DFT results

reaction Ru(cymene)(tmm)* → Ru(CH2C(CH)CH2)(cymene)* + H* on Ru(0001) precovered with 7.5 O per nm², 1.59 nm² cell, cymene: p-cymene, tmm: trimethylenemethane | rev-vdW-DF2 (remark: this method missed its lab check on clean surfaces' barriers; any barrier to entering the layer is left out) | apparent activation barrier, referenced to the gas-phase reactant -1.07 eV
monoclinic HfO2, substitutional vanadium impurity at the Hf site, charge +2, spin 1/2, about C1 symmetry, nucleus: Hf with 7 O at 2.02 to 2.25 Å, 2.2 Å from the atom with the most spin | DD-PBE0 on HSE06 geometries (remark: a lower, rearranged state exists) | net spin within the atom's Voronoi cell -0.007 electrons
gas-phase protolysis Ni(acac)2 + (CH3)3CNH2 → Ni((CH3)3CNH)(acac) + Hacac, Hacac: acetylacetone (enol), acac: acetylacetonate | collision-limit rate theory on PBE0-D3(BJ)//ωB97X-D3(BJ) (remark: the same calculation in ωB97M-V missed its lab check on rates; no saddle was found, and the real rate may be far lower; a ground state's spin is unsure) | log10 of an upper limit on the rate constant (cm³ molecule⁻¹ s⁻¹) at 100 °C in the high-pressure limit -24.3 | log10 of an upper limit on the rate constant (cm³ molecule⁻¹ s⁻¹) at 200 °C in the high-pressure limit -21.1 | log10 of an upper limit on the rate constant (cm³ molecule⁻¹ s⁻¹) at 300 °C in the high-pressure limit -19.0 | log10 of an upper limit on the rate constant (cm³ molecule⁻¹ s⁻¹) at 400 °C in the high-pressure limit -17.5
HfO2 layer on the (001) surface of silicon, O vacancy (charge 0; 1.0 Å into the amorphous HfO2 from the interface; nearest its centre are Si at 1.3 Å, Hf at 1.9 Å and O at 2.3 Å) in a stack | PBEsol on HSE06 geometries (remark: atoms' shifts narrowly missed their lab check; one small model of the interface) | defect-induced O 1s core-level binding-energy shift without final-state effects, for an individual atom 3.9 Å from the defect centre -0.06 eV | defect-induced Si 2p core-level binding-energy shift without final-state effects, for an individual atom 4.0 Å from the defect centre 0.08 eV | defect-induced O 1s core-level binding-energy shift without final-state effects, for an individual atom 4.1 Å from the defect centre 0.15 eV | defect-induced O 1s core-level binding-energy shift without final-state effects, for an individual atom 4.2 Å from the defect centre 0.04 eV
vacancy-compensated Eu-doped Hf0.5Zr0.5O2 (monoclinic, P21/c) with 18.8% Eu on cation sites and 4.69% vacancies on O sites, cell and ions relaxed to zero stress, single Hf13Zr13Eu6O61 SQS cell | DFT-r2SCAN (remark: not checked against measurements; the polar phase is strongly distorted; a more distorted form of the stress-free polar phase is lower) | ΔE relative to the polar Pca2_1 phase -19.6 meV per formula unit
zinc-blende InP in No. 216, C–P complex (C_P–P_In), charge -1, atom: C with 1 P at 1.73 Å and 3 In at 2.32 Å, part of the defect | HSE06 ΔSCF on r2SCAN geometries (remark: such values missed their lab check; one k-point can split like atoms by about 0.3 eV) | ΔEB(C 1s) relative to C_P (q = -1) 0.40 eV
Si(100)-(2×1), with one H on each dimer atom, C atom (in C8H18N2Ni; bonded to 2 N and C) of the adsorbed product of the step Si-H* + Ni(iPr-amd)2 → Si-Ni(iPr-amd)* + HiPr-amd (iPr-amd = N,N'-diisopropylacetamidinato), coverage 0.85 per nm² | r2SCAN ΔSCF on r2SCAN+rVV10 geometries (remark: not checked against measurements; the product may have lower forms) | initial-state contribution to the C 1s core-level shift relative to C bonded to 4 H in gas-phase CH4 3.47 eV
the reaction N2* → 2 N* on Al-terminated NiAl(100) | r2SCAN+rVV10//rev-vdW-DF2 (remark: not checked against measurements) | reaction energy with each species adsorbed separately -2.23 eV
AlP (F-43m) with Mg replacing 3.12% of the Al atoms (7.6×10²⁰ cm⁻³), periodic dopants in charge state q = 0, undoped lattice parameters from r2SCAN, w/o SOC | TASK on r2SCAN geometries (remark: not checked against measurements) | energy shift upon doping of the lowest component of the split valence band maximum -0.423 eV | spectral weight of the lowest sublevel of the split valence band edge 9 % | doping-induced shift of the second-lowest VBM-derived level 0.088 eV | Bloch spectral weight of the second level of the split VBM in order of increasing energy 91 %
beta-Si3N4 in P63/m, interstitial Ag, charge 0, spin 1/2, about C3h symmetry, nucleus: Si with 4 N at 1.73 to 1.74 Å, 6.05 Å from the atom with the most spin, mean of 6 alike | PBEsol on HSE06 geometries | net spin within the atom's Voronoi cell 0.001 electrons
Ge4Se3S in P-1, Sn on Se's site, an ordered alloy, on the 2i site with 3 Ge neighbours at a mean 2.57 Å | DFT-HSE06 (remark: a charge may not be stable; a lower state may be missing) | PL FWHM (300 K, hole capture, initial charge -1) 0.25 eV
Ge in Fd-3m, Te on Ge's site at the 30° Shockley partial, Burgers vector 1/6⟨112⟩, line along ⟨110⟩, glide plane (111), core structure: glide set, with its core atoms paired along the line, one defect per 16.1 Å of line | dielectric-dependent r2SCAN hybrid on r2SCAN geometries (remark: the same calculation in r2SCAN missed its lab check in Si; an electronic state is unsure) | Eb to the dislocation (Eb > 0 attractive), EF at midgap, q_core = 0, q_bulk = +2 0.75 eV
near-interface O vacancy in a-SiO2/β-Ga2O3(-201), 0.4 Å into the amorphous SiO2 from interface 1, total charge +1, reaction: H in the O vacancy → the vacancy + H on a nearby anion | DFT-r2SCAN (remark: one path at one site in one model; an end point may not be fully relaxed; the path dips below its start; the products have a lower arrangement; not checked against measurements) | reaction energy ΔEr (EFS − EIS) 2.55 eV
amorphous indium-gallium oxide (1:1 In:Ga), O atom (bonded to 3 In and 1 Ga at 1.88 to 2.28 Å), defect-free, melt-quenched sample 5 | DFT-r2SCAN (remark: such values missed their lab check; a learned potential made the glass; the sign means little, as η is near 1) | ¹⁷O quadrupolar coupling constant C_Q -2.95 MHz | η (EFG) 0.98
amorphous 2:1:3 indium-gallium-zinc oxide, O atom (bonded to 3 In at 2.03 to 2.08 Å), defect-free, melt-quenched sample 4 | HSE06 on r2SCAN geometries (remark: such values missed their lab check; a learned potential made the glass) | ¹⁷O quadrupolar coupling constant C_Q 4.94 MHz
amorphous gallium-zinc oxide (5:1 Ga:Zn), Ga atom (bonded to 4 O; 3.28 Å from the defect) at interstitial H (charge -1; as H on metal; nearest metals Zn at 1.7 Å, Ga at 1.7 Å, Zn at 2.8 Å, Ga at 3.1 Å and Ga at 3.1 Å) | DFT-r2SCAN (remark: such values missed their lab check; a learned potential made the glass; usually not the lowest form at this charge) | C_Q(⁷¹Ga) 7.2 MHz | η (EFG) 0.29